Crystal & Symmetry & Case & Theory & Remark & Result \\
\hline
RuNi$_5$ & Pmmn, No. 59 & (001)-oriented surface, 10.0 Å thick film & HISS & - & density of states within about 0.2 eV of the Fermi energy 0.248 states/eV per atom; spin polarisation near the Fermi level -17.25 %; largest single-site spin moment (m$_{max}$) 2.242 μB \\
Ba$_2$CaRuO$_6$ & I4/m, No. 87 & neutral antisite Ca on the Ba sublattice (Ca$_{\mathrm{Ba}}$), 30-atom simulation cell, with respect to the elemental phases & HSE06 & not the ground state; doubtful: it includes the strain energy of another functional's geometry & E$_{form}$ 0.5 eV \\